Calculated properties

[transition-state theory on optB88-vdW//r2SCAN+rVV10] methylated amorphous SiO2 with 2.8 × 10¹⁴ Si-CH3/cm² and 1.4 × 10¹⁴ OH/cm² (SiOCH model), H2 adsorbed on a full inhibitor layer of CF3COOH (bound by CF3COOH + OH* → C2O2F3* + H2O; 0.7 per nm²), 1.45 nm² cell, gas at 10 Pa (remark: r2SCAN+rVV10 missed its lab check on layers' densities and losses; one patch of a glass that a learned potential made; the slab may have a lower form): log10 of the equilibrium fractional coverage by the intact molecule, ignoring reactions (250 °C) = -6.3
[ωB97M(2)//PBE0-D3(BJ)] gas-phase reaction Mg(EtCp)2 + H2O → Mg(EtCp)(OH) + EtCpH (remark: not checked against measurements): reaction enthalpy at 298 K = 37.7 kJ/mol
[r2SCAN+rVV10] amorphous Si3N4 surface with 4.3 NH2 nm⁻² and 4.3 NH nm⁻², 3-hexyne adsorbed, 1.16 nm² cell (remark: one patch of a glass that a learned potential made; the slab has a lower form): shortest distance from the molecule's C to the surface's H = 2.40 Å, net Bader charge of the adsorbed molecule = 0.00 e
[r2SCAN-D4//ωB97X-D3(BJ)] gaseous Mo(allyl)2⁻, quartet, anion of: bis(allyl)molybdenum (remark: a ground state's spin is unsure): electronic energy of the doublet relative to the quartet = 0.09 eV
[r2SCAN] InP, P-site Ga (GaP), net spin 1 μB at charge -1 and 0 μB at charge -2 (remark: such values missed their lab check): relaxation energy (charge -1, from the geometry of charge -2) = 0.20 eV, Huang Rhys factor (charge -1, from the geometry of charge -2) = 15, effective phonon energy (charge -1, along the -1/-2 configuration coordinate) = 12 meV, relaxation energy (charge -2, from the geometry of charge -1) = 0.22 eV, Huang Rhys factor (charge -2, from the geometry of charge -1) = 16, effective phonon energy (charge -2, along the -1/-2 configuration coordinate) = 13 meV
[B2GP-PLYP-D3(BJ)//ωB97X-D3(BJ)] gas-phase ion-pair formation e⁻ + SiCl2(OEt) → SiCl(OEt)⁺ + Cl⁻ + e⁻ (remark: not checked against measurements): thermochemical threshold energy at 0 K = 8.05 eV
[PBE0-D3(BJ)//ωB97X-D3(BJ)] gas-phase dissociative electron attachment e⁻ + AlBr3(PMe3) → AlBr3⁻ + PMe3 (remark: not checked against measurements): thermochemical threshold energy at 0 K = 0.11 eV
[PBEsol] Mg-doped polar orthorhombic HfO2 (Pca2₁) with Mg on 3.12% of cation sites and charge-compensating vacancies on 1.56% of O sites, clamped to the polar phase's (111) plane at -2% biaxial strain, in its own lowest orientation, one quasi-random Hf31MgO63 cell (remark: not checked against measurements): energy relative to the polar Pca21 film = 0.0 meV per formula unit